Ba3Sn2 (space group P4/mbm) | r²SCAN | formation enthalpy: -0.71 eV per atom